## Cd2MgZnCl8, atomically thin sheet
LDA results
remark: doubtful: it includes the strain energy of another functional's geometry
energy of mixing from CdZnCl4 and CdMgCl4 as such sheets: 0.654 meV/atom